First-principles data

VH2P3O10 (P21/c) by r²SCAN+U → site moments (V) 1.54 μB